First-principles data

formula  space group  method  ΔEf [eV atom⁻¹]
RhRuMgSi  F-43m  SevenNet-l3i5 (machine-learned potential)  -0.6